According to PBEsol on HSE06 geometries, a Sr–Si defect pair (Sr_{Hf}–Si_{Hf}) in HfZrO4 (No. 7) (polar orthorhombic phase, Hf and Zr in alternate (001) planes, charge -1, spin 1/2, about C1 symmetry, nucleus: O with 2 Hf at 2.07 to 2.12 Å and 1 Zr at 2.15 Å, 2.56 Å from the atom with the most spin) (remark: this charge is never the stable one) has a ¹⁷O Fermi contact term of -6.71 MHz, an anisotropic part b of the ¹⁷O hyperfine interaction (A∥ = a_iso + 2b) of -11.4 MHz, a ¹⁷O CQ of 1.13 MHz and a spin density integrated over the atom's Voronoi cell of 0.072 electrons.
At the DD-PBE0 on HSE06 geometries level, a Sn–Fe defect pair (Sn_{Ga}–Fe_{Ga}) in β-Ga2O3 (charge +1, spin 5/2, on the Ga site with 6 O at a mean 2.00 Å and the Ga site with 6 O at a mean 2.00 Å, about C1 symmetry, nucleus: O with 2 Ga at 1.89 to 2.13 Å, 1 Sn at 2.09 Å and 1 Fe at 2.10 Å, 2.1 Å from the atom with the most spin) shows a ¹⁷O Fermi contact term of -9.05 MHz, an anisotropic part b of the ¹⁷O hyperfine interaction (A∥ = a_iso + 2b) of -2.63 MHz, a ¹⁷O CQ of -2.59 MHz and a spin density integrated over the atom's Voronoi cell of 0.069 electrons.
According to DD-PBE0 on HSE06 geometries, a Sb dopant on a Hf site (Sb_{Hf}) in hafnon (HfSiO4) (charge 0, spin 1/2, about D2d symmetry, nucleus: O with 1 Si at 1.63 Å, 1 Sb at 2.15 Å and 1 Hf at 2.23 Å, 2.15 Å from the atom with the most spin, mean of 4 alike) (remark: this charge is never the stable one) has a ¹⁷O Fermi contact term of -89.3 MHz, an anisotropic part b of the ¹⁷O hyperfine interaction (A∥ = a_iso + 2b) of -13.9 MHz and a spin density integrated over the atom's Voronoi cell of 0.086 electrons.
At the DD-PBE0 on HSE06 geometries level, a Rh dopant on an Al site (Rh_{Al}) in corundum (Al2O3) (charge +1, spin 1/2, about C1 symmetry, nucleus: O with 3 Al at 1.86 to 2.00 Å and 1 Rh at 1.95 Å, 1.95 Å from the atom with the most spin) shows a ¹⁷O Fermi contact term of -5.99 MHz, an anisotropic part b of the ¹⁷O hyperfine interaction (A∥ = a_iso + 2b) of -8.70 MHz, a ¹⁷O CQ of -5.10 MHz and a spin density integrated over the atom's Voronoi cell of 0.039 electrons.